{"formula": "Rb2Mn2C12O12·2H2O", "sg": "P21/c", "xc": "r2SCAN+rVV10", "average QTAIM atomic volume of Rb [Å³]": 24.5, "average QTAIM atomic volume of Mn [Å³]": 10.1, "average QTAIM atomic volume of H [Å³]": 2.3, "average QTAIM atomic volume of C [Å³]": 6.7, "average QTAIM atomic volume of O [Å³]": 15.5}
{"formula": "Au4CsP2Rb", "sg": "I-4m2", "xc": "r2SCAN+rVV10", "average QTAIM atomic volume of Cs [Å³]": 41.0, "average QTAIM atomic volume of Rb [Å³]": 32.3, "average QTAIM atomic volume of Au [Å³]": 32.6, "average QTAIM atomic volume of P [Å³]": 23.0}
{"formula": "DyPaPo4", "sg": "Imm2", "xc": "r2SCAN+rVV10", "average QTAIM atomic volume of Dy [Å³]": 18.5, "average QTAIM atomic volume of Pa [Å³]": 23.9, "average QTAIM atomic volume of Po [Å³]": 38.6}
{"formula": "Ca2Ge3Zn5", "sg": "Ibam", "xc": "r2SCAN", "average QTAIM atomic volume of Ca [Å³]": 14.2, "average QTAIM atomic volume of Zn [Å³]": 17.0, "average QTAIM atomic volume of Ge [Å³]": 24.3}
{"formula": "AsCs2F6Tl", "sg": "Fm-3m", "xc": "r2SCAN", "average QTAIM atomic volume of Cs [Å³]": 36.5, "average QTAIM atomic volume of Tl [Å³]": 27.0, "average QTAIM atomic volume of As [Å³]": 10.8, "average QTAIM atomic volume of F [Å³]": 16.3}
{"formula": "TlCeP2S6", "sg": "P21/c", "xc": "r2SCAN", "average QTAIM atomic volume of Tl [Å³]": 31.4, "average QTAIM atomic volume of Ce [Å³]": 20.4, "average QTAIM atomic volume of P [Å³]": 10.6, "average QTAIM atomic volume of S [Å³]": 28.9}
{"formula": "La2P3Pd4Sn", "sg": "P-4m2", "xc": "r2SCAN", "average QTAIM atomic volume of La [Å³]": 21.0, "average QTAIM atomic volume of Pd [Å³]": 18.4, "average QTAIM atomic volume of Sn [Å³]": 19.7, "average QTAIM atomic volume of P [Å³]": 18.5}
{"formula": "Rh2Si2Y3", "sg": "Pbcm", "xc": "r2SCAN", "average QTAIM atomic volume of Y [Å³]": 16.3, "average QTAIM atomic volume of Rh [Å³]": 24.1, "average QTAIM atomic volume of Si [Å³]": 22.6}
{"formula": "C4H3N3", "sg": "Pc", "xc": "r2SCAN+rVV10", "average QTAIM atomic volume of C [Å³]": 9.3, "average QTAIM atomic volume of H [Å³]": 4.7, "average QTAIM atomic volume of N [Å³]": 16.9}
{"formula": "Os2Si2Y", "sg": "I4/mmm", "xc": "r2SCAN", "average QTAIM atomic volume of Y [Å³]": 14.5, "average QTAIM atomic volume of Os [Å³]": 22.1, "average QTAIM atomic volume of Si [Å³]": 12.4}
{"formula": "Ba2FeTe3", "sg": "Pnma", "xc": "r2SCAN+rVV10", "average QTAIM atomic volume of Ba [Å³]": 28.8, "average QTAIM atomic volume of Fe [Å³]": 16.3, "average QTAIM atomic volume of Te [Å³]": 46.2}
{"formula": "BaGa2Rh3", "sg": "P6/mmm", "xc": "r2SCAN", "average QTAIM atomic volume of Ba [Å³]": 23.5, "average QTAIM atomic volume of Rh [Å³]": 19.9, "average QTAIM atomic volume of Ga [Å³]": 13.3}
{"formula": "Cs5NpS6", "sg": "C2/m", "xc": "r2SCAN+rVV10", "average QTAIM atomic volume of Cs [Å³]": 39.5, "average QTAIM atomic volume of Np [Å³]": 16.7, "average QTAIM atomic volume of S [Å³]": 34.8}
{"formula": "Ta2FePtSn2", "sg": "I-42d", "xc": "r2SCAN", "average QTAIM atomic volume of Ta [Å³]": 16.1, "average QTAIM atomic volume of Fe [Å³]": 15.6, "average QTAIM atomic volume of Pt [Å³]": 24.2, "average QTAIM atomic volume of Sn [Å³]": 20.4}
{"formula": "Ce2O2Sb", "sg": "I4/mmm", "xc": "r2SCAN", "average QTAIM atomic volume of Ce [Å³]": 19.1, "average QTAIM atomic volume of Sb [Å³]": 40.5, "average QTAIM atomic volume of O [Å³]": 12.7}
{"formula": "Ba2CaPd4Ge3", "sg": "P-4m2", "xc": "r2SCAN", "average QTAIM atomic volume of Ba [Å³]": 25.4, "average QTAIM atomic volume of Ca [Å³]": 13.6, "average QTAIM atomic volume of Pd [Å³]": 23.3, "average QTAIM atomic volume of Ge [Å³]": 21.5}